Simulation summary

Within r²SCAN, a P substitutional on Si neighboring an As substitutional on Si (P(Si)–As(Si)) in 4H-silicon carbide (4H polytype, charge 0, Cs symmetry, atom: the defect's P, with 4 C as neighbours) (remark: the structure may be metastable in r2SCAN) is found to have a single-atom (Einstein) wavenumber (stiffest axis, with all other atoms held) of 604 cm-1, a single-atom (Einstein) wavenumber (middle axis, with all other atoms held) of 519 cm-1 and a single-atom (Einstein) wavenumber (softest axis, with all other atoms held) of 422 cm-1.
A Sc substitutional on Ga neighboring a S substitutional on N (Sc(Ga)–S(N)) in wurtzite gallium nitride (#186) (charge +1, C3v symmetry, atom: the defect's S, with 3 Ga and 1 Sc as neighbours) was studied in r²SCAN, where its single-atom (Einstein) wavenumber (stiffest axis, with all other atoms held) equals 368 cm-1, its single-atom (Einstein) wavenumber (middle axis, with all other atoms held) equals 366 cm-1 and its single-atom (Einstein) wavenumber (softest axis, with all other atoms held) equals 356 cm-1.